First-principles data

formula; system; theory; remark; Ru–C distance in the transition state, breaking bond [Å]; ν‡ (magnitude of the imaginary frequency, fixed slab) [cm^-1]; net adsorbate charge at the transition state from Bader analysis [e]; zero-point vibrational energy correction to the forward reaction barrier [eV]
reaction Ru(cymene)(tmm)* → Ru(tmm)* + cymene* on Ru(0001) precovered with 5.0 H per nm²; 1.59 nm² cell, cymene: p-cymene, tmm: trimethylenemethane; rev-vdW-DF2; "the search may have missed a lower arrangement of the layer; the saddle is mainly another motion than the bond's breaking"; 2.23; 36; -0.16; -0.06